First-principles data

Ca5Si2O8(SO4) (calcium sulphosilicate) (space group Pnma) | r²SCAN shifted to the HSE06 gap | static index of refraction (electronic only) 1.65 | electronic part of the relative permittivity (ε_el) 2.73 | real part of the complex refractive index at 589 nm 1.67 | optical anisotropy Δn in the long-wavelength limit 0.004 | birefringence at 589 nm 0.004 | Abbe number (ν_d) 66; vs measured: refractive index = 1.63 (ternesite, least principal value, natural mineral)
C5H4O4 (space group Cmcm) | r²SCAN+rVV10 shifted to the HSE06 gap | static index of refraction (electronic only) 1.63 | electronic part of the relative permittivity (ε_el) 2.66 | real part of the complex refractive index at 589 nm 1.65 | optical anisotropy Δn in the long-wavelength limit 0.286 | birefringence at 589 nm 0.302 | Abbe number (ν_d) 51
GaMgF5 (space group C222_1) | r²SCAN shifted to the HSE06 gap | static index of refraction (electronic only) 1.43 | electronic part of the relative permittivity (ε_el) 2.05 | real part of the complex refractive index at 589 nm 1.44 | optical anisotropy Δn in the long-wavelength limit 0.007 | birefringence at 589 nm 0.007 | Abbe number (ν_d) 110
ScLi2NaBr6 (space group C2) | r²SCAN+rVV10 shifted to the HSE06 gap | static index of refraction (electronic only) 1.83 | electronic part of the relative permittivity (ε_el) 3.34 | real part of the complex refractive index at 589 nm 1.87 | optical anisotropy Δn in the long-wavelength limit 0.023 | birefringence at 589 nm 0.027 | Abbe number (ν_d) 27
BiCa4AsO (space group I4mm) | r²SCAN shifted to the HSE06 gap with spin–orbit coupling | static index of refraction (electronic only) 2.76 | electronic part of the relative permittivity (ε_el) 7.63 | real part of the complex refractive index at 589 nm 3.24 | optical anisotropy Δn in the long-wavelength limit 0.070 | birefringence at 589 nm 0.148 | energy at which direct absorption first reaches 1 per micrometre 1.54 eV
K2FeAlB2P4O16(OH)2 (space group P1) | r²SCAN+U shifted to the HSE06 gap | static index of refraction (electronic only) 1.62 | electronic part of the relative permittivity (ε_el) 2.62 | real part of the complex refractive index at 589 nm 1.64 | optical anisotropy Δn in the long-wavelength limit 0.024 | birefringence at 589 nm 0.028 | Abbe number (ν_d) 47
La4N2Te2Se (space group C2/m) | r²SCAN+rVV10 shifted to the HSE06 gap | static index of refraction (electronic only) 2.75 | electronic part of the relative permittivity (ε_el) 7.57 | real part of the complex refractive index at 589 nm 2.88 | optical anisotropy Δn in the long-wavelength limit 0.082 | birefringence at 589 nm 0.564 | energy at which direct absorption first reaches 1 per micrometre 1.62 eV
Ba4SrTe5 (space group I4/mmm) | r²SCAN shifted to the HSE06 gap with spin–orbit coupling | static index of refraction (electronic only) 2.33 | electronic part of the relative permittivity (ε_el) 5.43 | real part of the complex refractive index at 589 nm 2.56 | optical anisotropy Δn in the long-wavelength limit 0.000 | birefringence at 589 nm 0.002 | energy at which direct absorption first reaches 1 per micrometre 2.42 eV
Bi2LuNaCs2 (space group Ibam) | r²SCAN+rVV10 shifted to the HSE06 gap | static index of refraction (electronic only) 2.65 | electronic part of the relative permittivity (ε_el) 7.01 | real part of the complex refractive index at 589 nm 3.53 | optical anisotropy Δn in the long-wavelength limit 0.161 | birefringence at 589 nm 0.933 | energy at which direct absorption first reaches 1 per micrometre 2.02 eV
Ba3TmRu2O9 (space group P63/mmc) | r²SCAN shifted to the HSE06 gap | static index of refraction (electronic only) 2.45 | electronic part of the relative permittivity (ε_el) 5.98 | real part of the complex refractive index at 589 nm 2.38 | optical anisotropy Δn in the long-wavelength limit 0.355 | birefringence at 589 nm 0.852 | energy at which direct absorption first reaches 1 per micrometre 1.67 eV
CuK5P2 (space group R-3m) | r²SCAN+rVV10 shifted to the HSE06 gap | static index of refraction (electronic only) 2.35 | electronic part of the relative permittivity (ε_el) 5.52 | real part of the complex refractive index at 589 nm 2.74 | optical anisotropy Δn in the long-wavelength limit 0.358 | birefringence at 589 nm 0.665 | energy at which direct absorption first reaches 1 per micrometre 2.42 eV
NH4AgWS4 (space group I-4) | r²SCAN+rVV10 shifted to the HSE06 gap | static index of refraction (electronic only) 2.42 | electronic part of the relative permittivity (ε_el) 5.87 | real part of the complex refractive index at 589 nm 2.68 | optical anisotropy Δn in the long-wavelength limit 0.087 | birefringence at 589 nm 0.070 | energy at which direct absorption first reaches 1 per micrometre 2.77 eV
SrKF3 (space group Pnma) | r²SCAN shifted to the HSE06 gap | static index of refraction (electronic only) 1.40 | electronic part of the relative permittivity (ε_el) 1.97 | real part of the complex refractive index at 589 nm 1.41 | optical anisotropy Δn in the long-wavelength limit 0.004 | birefringence at 589 nm 0.004 | Abbe number (ν_d) 99
SbSeO3F (space group P2_1/m) | r²SCAN+rVV10 shifted to the HSE06 gap | static index of refraction (electronic only) 1.92 | electronic part of the relative permittivity (ε_el) 3.67 | real part of the complex refractive index at 589 nm 1.97 | optical anisotropy Δn in the long-wavelength limit 0.236 | birefringence at 589 nm 0.263 | Abbe number (ν_d) 26
xenotime YPO4 (space group I41/amd) | r²SCAN shifted to the HSE06 gap | static index of refraction (electronic only) 1.73 | electronic part of the relative permittivity (ε_el) 2.98 | real part of the complex refractive index at 589 nm 1.74 | optical anisotropy Δn in the long-wavelength limit 0.073 | birefringence at 589 nm 0.076 | Abbe number (ν_d) 72; vs measured: refractive index = 1.72, size of the birefringence = 0.095 (xenotime, at 589 nm)
AcK2IO6 (space group Fm-3m) | r²SCAN shifted to the HSE06 gap | static index of refraction (electronic only) 1.79 | electronic part of the relative permittivity (ε_el) 3.19 | real part of the complex refractive index at 589 nm 1.81 | Abbe number (ν_d) 47 | energy at which direct absorption first reaches 1 per micrometre 5.35 eV | theoretical absorption onset relative to the band gap 0.79 eV